Within PBE, the oxygen-bridged silicon dimer with HO– (left) and –CN (right) terminations at a strain of +0.5% is found to have a strain and crowding energy of 0.03 eV per dimer and an ionisation energy of 6.56 eV.

K2PbF6 (space group P-3m1) was studied in HSE06, where its calculated least direct gap equals 5.55 eV.